Simulation summary

Calculations on the reaction Al(hfac)2* + F* → Al vacancy + AlF(hfac)2(g) at a top Al atom (originally bonded to 3 O and 3 F) on fluorinated (0001)-oriented alpha-phase Al2O3, fluorine areal density 15.3×10¹⁴ cm⁻² (1.37 nm² cell) with RPBE//r2SCAN+rVV10 (remark: not checked against measurements) yield a desorption energy of the volatile etch product of -0.44 eV.
Calculations on the reaction Zn(NH3)2* + 2 F* → Zn vacancy + ZnF2(NH3)2(g) at a top Zn atom (originally bonded to 4 F and 1 O) on fluorine-passivated wurtzite ZnO(10-10) with 11.9 fluorine atoms per nm² (1.34 nm² cell) with HSE06-D3(BJ)//r2SCAN+rVV10 (remark: not checked against measurements; the surface is metastable, as it has a lower form) yield a desorption energy of the volatile etch product of 3.13 eV.